Computed values

With r²SCAN on HSE06 geometries, we obtain for a cobalt dopant on a titanium site (Co_Ti) in anatase titanium(IV) oxide (charge -1, spin 2, about Cs symmetry, nucleus: Co with 6 O at 1.88 to 2.09 Å, part of the defect and with the most spin) (remark: transition-metal guests' couplings missed their lab check; the orbital term is left out, and may be large; in a test radical the isotropic part was over 25% off the all-electron value) an isotropic ⁵⁹Co hyperfine coupling a of -137 MHz and an axial ⁵⁹Co hyperfine coupling b (A∥ = a + 2b) of 42.1 MHz.
Calculations on a cobalt dopant on a boron site (Co_B) in cubic boron nitride (charge 0, spin 1, about Cs symmetry, nucleus: Co with 4 N at 1.77 to 1.79 Å, part of the defect and with the most spin) with r²SCAN on HSE06 geometries (remark: transition-metal guests' couplings missed their lab check; the orbital term is left out, and may be large; in a test radical the isotropic part was over 25% off the all-electron value) yield an isotropic ⁵⁹Co hyperfine coupling a of -72.6 MHz and an axial ⁵⁹Co hyperfine coupling b (A∥ = a + 2b) of 47.2 MHz.
Calculations on interstitial Co in zinc-blende SiGe [F-43m] (an ordered alloy, charge +1, spin 1, about Td symmetry, nucleus: Co with 4 Si at 2.45 to 2.46 Å and 6 Ge at 2.80 to 2.81 Å, part of the defect and with the most spin) with DD-PBE0 on HSE06 geometries (remark: transition-metal guests' couplings missed their lab check; the orbital term is left out, and may be large) yield an isotropic ⁵⁹Co hyperfine coupling a of -107 MHz and an axial ⁵⁹Co hyperfine coupling b (A∥ = a + 2b) of 0.00 MHz.